Calculated properties

When the strontium manganese tin oxide Sr2MnSnO6 (I4/m, tetragonal) is calculated with r2SCAN+rVV10 (remark: doubtful), the hole conductivity effective mass (directional harmonic mean) is 1.556 m₀.

When Mg4Se3O5 (R3, rhombohedral) is calculated with LDA, the hole conductivity effective mass (directional harmonic mean) is 1.600 m₀.

When Ag2ZnSnS3Te (Cm, monoclinic) is calculated with r2SCAN (remark: doubtful), the hole conductivity effective mass (directional harmonic mean) is 0.260 m₀.

When the calcium silver indium selenide CaAgInSe3 (Cm, monoclinic) is calculated with r2SCAN (remark: doubtful), the hole conductivity effective mass (directional harmonic mean) is 0.793 m₀.

We ran LDA on Pb7S2SeTe4 (R3m, rhombohedral) (remark: doubtful: the gap is so narrow that the bands may be inverted) and found that its hole conductivity effective mass (directional harmonic mean) is 0.086 m₀.

We ran LDA on Ca4MgTe3S2 (Imm2, orthorhombic) and found that its hole conductivity effective mass (directional harmonic mean) is 0.479 m₀.

We ran SOGGA on Cd7S4Se3 (Imm2) and found that its hole conductivity effective mass (directional harmonic mean) is 0.218 m₀.

We ran rMGGAC on Cs2ZrBrCl5 (Cm, monoclinic) (remark: doubtful) and found that its hole conductivity effective mass (directional harmonic mean) is 3.079 m₀.